formula & symmetry & case & functional & remark & result \\
\hline
wurtzite AlN & P6$_3$mc, no. 186 & $\mathrm{Au_{Al}}$ & HSE & - & distance from the Au atom to its nearest neighbour, N (charge +1) 2.10 Å; displacement of the Au atom from the lattice site (charge +1) 0.01 Å; distance from the Au atom to its nearest neighbour, N (charge 0) 2.10 Å; displacement of the Au atom from the lattice site (charge 0) 0.11 Å; distance from the Au atom to its nearest neighbour, N (charge -1) 2.15 Å; displacement of the Au atom from the lattice site (charge -1) 0.05 Å \\
AlB2-type MgB$_2$ & - & - & RPBE & not checked against measurements & product ρλ of resistivity and mean free path (constant mean free path, along a) 8.64 ×10⁻¹⁶ Ω m²; product ρλ of resistivity and mean free path (constant mean free path, along c) 11.1 ×10⁻¹⁶ Ω m²; product ρλ of resistivity and mean free path (constant mean free path, averaged over directions) 9.34 ×10⁻¹⁶ Ω m² \\
hydroxylated α-cristobalite SiO$_2$(101) with 4.9 single silanols per nm² & - & reaction O-SiPh(OMe)2* + H2O → O-SiPh(OH)(OMe)* + MeOH (co-reactant's ligand exchange; following O-H* + SiPh(OMe)3 → O-SiPh(OMe)2* + MeOH; the grafted Si is bonded to one O of the surface), 1.63 nm² cell & RPBE//r2SCAN+rVV10 & r2SCAN+rVV10 missed its lab check on barriers; a higher saddle may lie on the way & activation barrier (from the adsorbed state) 1.41 eV; transition-state energy (relative to the separated reactants) 1.17 eV; reverse barrier (from the adsorbed products) 1.40 eV \\
elementary step Al(CH$_2$CHCH$_2$)I* → Al(CH$_2$CHCH$_2$)* + I* at the Al/Ir-terminated (110) surface of IrAl & - & - & r2SCAN+rVV10//rev-vdW-DF2 & the same calculation in rev-vdW-DF2 missed its lab check; DFT didn't follow the whole path & activation barrier from the adsorbed reactant 0.67 eV \\
reaction Al(CH3CH(CH2)CH3)3* → Al(CH3CH(CH2)CH3)2* + CH3CH(CH2)CH3* on Al-terminated RuAl(100) & - & - & RPBE//rev-vdW-DF2 & this method puts whole depositions too far uphill & reaction energy (each species adsorbed separately) -0.33 eV \\
a-SiN:H with 20 at.% H (Si$_{44}$N$_{62}$H$_{26}$ model) & - & one He atom, at one cell's bottleneck, in a ring of 9 Si and 9 N atoms, centred 1.5 Å from the nearest atom of the undisturbed glass, closest contact He to H 1.73 Å, at the transition state & r2SCAN+rVV10 & the glass is a bond-switching model & harmonic wavenumber of the guest with the glass held still (highest mode) 590 cm-1; harmonic wavenumber of the guest with the glass held still (2nd highest mode) 300 cm-1 \\
low-density a-InGaZnO$_4$ (ρ = 5.53 g/cm³) & - & O atom (bonded to 1 In, 1 Ga and 2 Zn; 3.45 Å from the defect) at interstitial H (charge -1; as H on metal; nearest metals Zn at 1.6 Å, Zn at 2.0 Å, Zn at 2.6 Å, Ga at 3.1 Å and Ga at 3.2 Å) & r²SCAN & not checked against measurements; a learned potential made the glass; usually not the lowest form at this charge; without the cell's charged background, about 0.2 eV higher per unit of positive charge; with the core hole its sign may differ & initial-state O 1s binding-energy shift (relative to its element's mean in the defect-free film) -0.65 eV; initial-state O 1s binding-energy shift (relative to the same atom without the defect) -0.07 eV \\
H-covered InP(001)-2×2 & - & reaction Zn(C2H5)2(g) + H* → ZnC2H5* + C2H6(g) (exchange with a surface group; the molecule's C atom bonds to the surface group's H atom, and the rest of the molecule stays on the surface) at a surface P atom, one H on each dimer, 1.39 nm² cell & r2SCAN+rVV10 & - & C-H distance at the transition state (a bond that the reaction forms) 1.58 Å; Zn-C distance at the transition state (a bond that the reaction breaks) 2.12 Å; P-H distance at the transition state (a bond that the reaction breaks) 1.69 Å; lower bound on the transition state's imaginary frequency 1040 cm-1 \\
tantalum-doped SnO$_2$ (space group P42/mnm) with 4.17% of the tin substituted (1.1×10²¹ dopant atoms/cm³) & - & periodic array of neutral dopants, at the undoped r2SCAN lattice, no spin-orbit coupling & LAK on r2SCAN geometries & the same calculation in HSE06 missed its lab check & computed change in the band gap on doping (between the host-like band edges) 0.112 eV \\
Al2 Y1 & Fd-3m, no. 227 & - & PBEsol + defect scattering theory & not checked against measurements; this defect holds the excess only below a site fraction of about 5e-13 at 400 °C & residual resistivity per at.% of excess Y (dilute limit, with Al vacancy as the compensating defect) 80.1 μΩ cm \\
antipolar orthorhombic (Pbca) HfO2 with Gd on 6.25% of the cation sites, Si on 3.12% of the cation sites and compensating vacancies on 1.56% of the O sites & - & stress-free, one quasi-random Hf29Gd2SiO63 cell & DFT-LDA & not checked against measurements; 4f levels left out & computed band gap (counting any defect levels) 4.16 eV \\
gaseous PhCF3⁺ & - & doublet, cation of: trifluoromethylbenzene & ωB97X-D3(BJ) & - & C-F bond length 1.339 Å; shortest C-C bond length 1.368 Å; longest C-C bond length 1.526 Å; C-H bond length 1.093 Å \\
the aqueous cleavage of the Si-N bond of Si(NH2)3-NHBH2 (a cluster model of SiBN) by acid hydrolysis with H3O⁺ & - & 3 further explicit waters, etchant at 1 mol/L, associative path & DLPNO-CCSD(T)/CBS//B3LYP-D4 plus ωB97M-V/SMD solvation & this method missed its lab check; the change with temperature is unreliable; probably overstates the barrier, as another protonated group would leave first; ωB97M-V's Si-N barriers are far below those from measured etch rates & log10 of the Eyring rate per bond in s⁻¹ (80 °C, 1 mol/L of etchant) -6.4; log10 of the Eyring rate per bond in s⁻¹ (160 °C, 1 mol/L of etchant) -2.9 \\
wurtzite Ga0.75Sc0.25N with Gd on 12.5% of the cation sites & - & stress-free, one quasi-random Ga30Sc12Gd6N48 cell & r²SCAN & not checked against measurements & lattice constant a 3.372 Å; lattice constant c 5.229 Å \\
the gas-phase dissociative ionization e⁻ + AlOCl → AlCl⁺ + O + 2 e⁻ & - & - & B2GP-PLYP-D3(BJ)//ωB97X-D3(BJ) & not checked against measurements & thermochemical threshold energy at 0 K 13.51 eV \\
clean Cu(111) vs. amorphous TiO$_2$ with 4.1 OH/nm² & - & initial uptake of tetrakis(tert-butoxo)hafnium with no inhibitor, precursor at 10 Pa & transition-state theory on r2SCAN+rVV10 (no better than guessing on published processes) & this method missed its lab check on sticking probabilities; first steps on ideal surfaces, not a film's selectivity; one patch of a glass that a learned potential made; the limits are for a further step that takes 1 s or no time; this approach missed its lab check on selectivity; uptake on TiO2 may be too high & lower limit of log10 of the uptake rate on Cu(111) over that on TiO2 (350 °C) -3.9; upper limit of log10 of the uptake rate on Cu(111) over that on TiO2 (350 °C) -0.2 \\
Sn_In-H complex near the a-HfO$_2$/a-In$_2$O$_3$ interface & - & 3.0 Å into the amorphous In2O3 from interface 1 & r²SCAN & one site in one model; includes a wider rearrangement of the stack; not checked against measurements & binding energy (positive if bound) relative to interstitial H 4.9 Å into the amorphous In2O3 (Fermi level at the VBM of amorphous In2O3) -0.29 eV \\
non-crystalline HfO$_2$ with 6.7 surface OH groups per square nanometer & - & tetrakis(dimethylamido)hafnium adsorbed on a full inhibitor layer of aniline (bound by aniline + OH* → C6H6N* + H2O; 4.2 per nm²), less one molecule per cell,, 1.19 nm² cell & rev-vdW-DF2//r2SCAN+rVV10 & not checked against measurements; one patch of a glass that a learned potential made & molecular adsorption energy (negative if bound) -0.74 eV \\
an interstitial H2 molecule in amorphous In-Zn oxide (In:Zn = 1:5) & - & mean over sites beside voids & HSE06 + transition-state theory with r2SCAN prefactors & a learned potential made the glass; not checked against measurements & log10 of the lowest-barrier hop's rate per second (charge 0, H2 moves to another place, at 100 °C) 2.7; log10 of the lowest-barrier hop's rate per second (charge 0, H2 moves to another place, at 250 °C) 5.4; log10 of the lowest-barrier hop's rate per second (charge 0, H2 moves to another place, at 400 °C) 6.9 \\
Al3 Ti1 & I4/mmm, no. 139 & $\mathrm{Fe_{Al}}$, the lowest of the inequivalent sites & r²SCAN & not checked against measurements & solution energy (against bulk Fe and bulk Al) 1.08 eV \\
isolated slab with 4 metal-atom layers built from bulk P42/nmc Hf$_{0.5}$Zr$_{0.5}$O$_2$ in the (001) orientation & - & indexed on a 3.6 × 3.6 × 5.2 Å cell, Hf and Zr in alternate planes, in-plane lattice relaxed, with areas as cut, bare & r2SCAN+rVV10 & not checked against measurements; the film left that phase as it relaxed, and what it became depends on the search & lower principal in-plane strain from the bulk's lattice (positive if tensile) -6.95 %; higher principal in-plane strain from the bulk's lattice (positive if tensile) 7.61 %; energy gained by relaxing the in-plane lattice 196.7 meV per cation \\
4H-SiC & - & $\mathrm{N_{i}}$, net spin 1 μB at charge 0 and 0 μB at charge -1, in a metastable form at charge -1 & HISS & - & mass-weighted displacement ΔQ between the charge states (0/-1) 2.13 amu^½ Å; largest displacement of an atom between the charge states (0/-1) 0.37 Å \\
CoSi & P213 & free-standing 1.08 nm diameter [100] nanowire, 38 atoms per repeat, as Co19Si19 & PBEsol on rescaled r2SCAN geometries & not checked against measurements & excess energy over the bulk crystal (0 K) 0.627 eV/atom; excess energy per nominal surface area (0 K) 2.57 J/m² \\
layered hexagonal (held flat) GaN with Zn on 25% of the cation sites and Nb on 12.5% of the cation sites & - & stress-free, one quasi-random Ga30Zn12Nb6N48 cell & HSE06 on r2SCAN+rVV10 geometries & this method missed its lab check & computed band gap (counting any defect levels) 2.05 eV \\